Simulation summary

Al2Ir in Pmmm, on the lattice of Al2Cu / DFT-LDA (remark: doubtful) / N(E) within ~0.2 eV of EF: 0.348 states/eV per atom
Pd2Si3 in P63/mmc, +1.2% uniaxial strain along [0001] / DFT-LDA / N(E) within ~0.2 eV of EF: 0.281 states/eV per atom / strain energy per atom: 1.481 meV atom⁻¹ / stress along the uniaxial loading direction (positive for tension): 2.491 GPa
CuZnBi in Cmcm / HISS+SOC / N(E) within ~0.2 eV of EF: 0.258 states/eV per atom
CuInSn in P63mc, on the lattice of AuInSn / HISS / N(E) within ~0.2 eV of EF: 0.398 states/eV per atom
A15 Nb3Sb, +1.2% biaxial strain parallel to (110) / r2SCAN meta-GGA / N(E) within ~0.2 eV of EF: 0.539 states/eV per atom / strain energy per atom: 4.864 meV atom⁻¹ / mean biaxial stress (tension positive): 3.464 GPa
Hf2Mo in I4/mmm / GGA-PBEsol / N(E) within ~0.2 eV of EF: 1.427 states/eV per atom / mean carrier speed at the Fermi energy: 3.247 10⁵ m/s / direction-averaged Drude plasma frequency: 5.337 eV / unscreened plasma energy in the basal plane: 5.787 eV / Drude plasma frequency for light polarized along c: 4.297 eV / product of resistivity and electron mean free path, averaged over directions: 6.967 10⁻¹⁶ Ω m²
LaRh2Si2C in I4/mmm / HSE06 hybrid DFT / N(E) within ~0.2 eV of EF: 0.382 states/eV per atom / shear modulus (VRH average): 72.38 GPa / modulus of elasticity (Hill average): 190.9 GPa / C11: 250.1 GPa / C12: 140.3 GPa / C13: 122.7 GPa
Pd2Cd3 in P-3m1 / LAK / N(E) within ~0.2 eV of EF: 0.358 states/eV per atom
LiZrSe2 in P-3m1 / GGA-PBEsol / N(E) within ~0.2 eV of EF: 0.386 states/eV per atom / mean carrier speed at the Fermi energy: 5.440 10⁵ m/s / direction-averaged Drude plasma frequency: 4.165 eV / unscreened plasma energy in the basal plane: 4.845 eV / Drude plasma frequency for light polarized along c: 2.261 eV / product of resistivity and electron mean free path, averaged over directions: 16.20 10⁻¹⁶ Ω m²
FeCoAl2 in Fm-3m / DFT-LDA / N(E) within ~0.2 eV of EF: 0.901 states/eV per atom / mean carrier speed at the Fermi energy: 2.939 10⁵ m/s
MoRu4Co in R3, biaxially strained by +1.6% in the (0001) plane, cell otherwise fixed / vdW-DF2 / N(E) within ~0.2 eV of EF: 1.262 states/eV per atom
SrCd4 in I4/mmm / DFT-LDA / N(E) within ~0.2 eV of EF: 0.528 states/eV per atom
Mn2Ga2Ge in P-3m1 / GGA-PBEsol / N(E) within ~0.2 eV of EF: 0.617 states/eV per atom / spin polarization near EF: 32.83 % / shear modulus (VRH average): 61.21 GPa / modulus of elasticity (Hill average): 157.4 GPa / C11: 210.3 GPa / C12: 112.2 GPa
Pb2FeO2F2 in I4/mmm / GGA-PBEsol / N(E) within ~0.2 eV of EF: 0.320 states/eV per atom / spin polarization near EF: -73.00 % / shear modulus (VRH average): 34.72 GPa / modulus of elasticity (Hill average): 92.76 GPa / C11: 130.8 GPa / C12: 68.42 GPa
Ba2PtAu in Amm2 / r2SCAN meta-GGA / N(E) within ~0.2 eV of EF: 0.544 states/eV per atom / mean carrier speed at the Fermi energy: 5.216 10⁵ m/s
W3Te in Pm-3n, cell parameters taken from Nb3Te / r2SCAN meta-GGA / N(E) within ~0.2 eV of EF: 0.635 states/eV per atom